First-principles data

Formula; Symmetry; System; Functional; Remark; Result
stannite-type SnHgCu2Te4; -; Li substitutional on Cu, 25% Li-doped; r2SCAN meta-GGA; -; calculated gap between filled and empty levels 0.069 eV
CuZnMgSrSi2; No. 12; -; DFT (PBEsol); -; "density of states within about 0.4 eV of the Fermi level 0.352 states/eV per atom; energy of mixing from SrMgZn2Si2 and SrMgCu2Si2 in the P-3m1 structure 0.186 meV/atom"
Ga2AlLi3O6; No. 12; -; mBJ; -; "calculated widest gap near the Fermi level 6.643 eV; calculated gap between filled and empty levels 6.643 eV"
AlRuBa2O6; No. 166; neutral vacancy on the Al sublattice (site 2 of 2), pure-element reservoirs, 40-atom supercell; r²SCAN+D3(BJ); not the ground state; defect formation energy 8.7 eV
CuNiLaSi2; No. 119; (100) slab, 8.2 Å thick film; DFT (PBEsol); -; surface energy 1.7 J/m2
CoNi2Cu; P4/mmm; -; PET-OMat-S (machine-learned potential); -; volume 11 Å³/atom
ZnSiO3; No. 72; Fe substitutional on Si, 1 out of 8; HSE06 hybrid DFT; -; substitution energy 6.1 eV
ZrTe3; No. 11; P substitutional on Te (site 3 of 3), 1 out of 24; DFT-LDA; -; density of states within about 0.4 eV of the Fermi level 0.365 states/eV per atom